Calculated properties

Q: What does r2SCAN+rVV10 give for a Cl atom (bonded to 3 Mo of the surface) of the adsorbed product of the step MoO2Cl2 → MoO2Cl* + Cl* on 0.5 ML O(3-fold hollow)/Mo(110)-(2×1) (areal coverage of 0.89 per square nanometer) (remark: the product may have lower forms)?
A: The minimum adsorbate–substrate bond length d(Cl–Mo) is 2.46 Å, the longest Cl–Mo bond length to the surface is 2.64 Å and the vertical offset Δz from the highest non-H atom of the pre-adsorption surface is 0.8 Å.